Within GLLB-SC, orthorhombic BaAg2ZrTe4 [Cmm2, orthorhombic] (at 4 GPa) is found to have a calculated band gap of 1.35 eV.

rhombohedral HfZrCN [R3m, rhombohedral] was studied in DFT (PBEsol), where its DOS near E_F (about ±0.2 eV) equals 0.239 states/eV per atom and its average v_F equals 8.602 10⁵ m/s.

rhombohedral ordered Sn0.25Si0.25Ge0.5 [R3m, rhombohedral] (+1.2% axial strain in the [0001] direction) was studied in PET-MAD-S 1.6 (machine-learned potential), where its strain energy equals 1.296 meV/atom and its uniaxial stress (tension positive) equals 1.347 GPa.

Within HSE06 hybrid DFT, rhombohedral ordered Sc0.6In0.4N [R-3m, rhombohedral] (under biaxial strain of -1.5% in the (0001) plane) is found to have a calculated band gap of 2.22 eV.

Within vdW-DF-cx, rhombohedral ordered Cd0.5Zn0.5S0.5Se0.5 [R3m, rhombohedral] is found to have an electron effective mass m* of 0.11 m0.

B2S3 [R-3c] was studied in r²SCAN+rVV10 (remark: without LO-TO splitting), where its maximum zone-center phonon frequency (no LO-TO splitting) equals 875 cm^-1.

Within DFT (PBE), tetragonal Sr2PbRuO6 [P4/mmm, tetragonal] is found to have a total magnetic moment per atom of 0.25 μB/atom.

CsGaS2-mC16 [C2/c] (-1.2% biaxial strain in the (001) plane) was studied in HSE06@PBE, where its calculated band gap equals 4.07 eV.